Task: estimate the optB88-vdW//r2SCAN+rVV10 result for the reaction [C4H10O3P]* + Ru(dmbd)(CO)3 → [C4H10O3P]Ru(dmbd)(CO)2* + CO (Ru(dmbd)(CO)3 = tricarbonyl(2,3-dimethylbutadiene)ruthenium) at a full inhibitor layer of butylphosphonic acid (bound by BuPO3H2 + OH* → PC4H10O3* + H2O; 3.4 per nm²) on amorphous SiO$_{2}$ with 4.1×10¹⁴ OH/cm² (surface cell area 1.45 nm²) (remark: not checked against measurements; an unconfirmed saddle; one patch of a glass that a learned potential made; the slab has a lower form).
Answer: transition-state energy (relative to the separated reactants) 0.48 eV and activation barrier (from the adsorbed state) 1.48 eV

Q: What does ωB97M-V//r2SCAN+rVV10 give for the reaction [C5H7O2]* + Hf(OiPr)4 → OiPr* + [C5H7O2]Hf(OiPr)3 (Hf(OiPr)4 = tetraisopropoxohafnium) at a full inhibitor layer of acetylacetone (enol) (bound by Hacac + NH2* → C5H7O2* + NH3; 3.4 per nm²) on amorphous Si3N4 with 4.3 NH2 and 4.3 NH per nm² (1.16 nm² cell) (remark: not checked against measurements; from a constrained structure, not a true saddle; its edge-sharing tetrahedra may be unusually reactive; one patch of a glass that a learned potential made; the slab has a lower form)?
A: The transition-state energy (relative to the separated reactants) is 3.97 eV.

Task: estimate the rev-vdW-DF2//r2SCAN+rVV10 result for the reaction MoO2Cl2 → MoOCl2* + O* at a full inhibitor layer of butanethiol (bound by BuSH → C4H9S* + ½ H2; 5.7 per nm²), less one molecule per cell, on Ru(0001) (clean surface) (surface cell area 1.57 nm²) (remark: not checked against measurements; the inhibitors move aside, over an unknown barrier; the top may be a constrained point on the way into the layer).
Answer: transition-state energy (relative to the separated reactants) -0.19 eV and shift of the transition-state energy by the inhibitor (inhibited less uninhibited surface, each at its best site) 2.33 eV

Task: estimate the r2SCAN+rVV10 result for the reaction Hf(NEtMe)4 → Hf(NEtMe)3* + NEtMe* (Hf(NEtMe)4 = tetrakis(ethylmethylamido)hafnium) at a full inhibitor layer of acetic acid (bound by AcOH → C2H3O2* + ½ H2; 7.4 per nm²), less one molecule per cell, on W(110) (clean surface) (surface cell area 1.48 nm²) (remark: not checked against measurements; from a constrained structure, not a true saddle; the inhibitors move aside, over an unknown barrier).
Answer: transition-state energy (relative to the separated reactants) 4.20 eV, activation barrier (from the adsorbed state) 4.80 eV and shift of the transition-state energy by the inhibitor (inhibited less uninhibited surface, each at its best site) 7.47 eV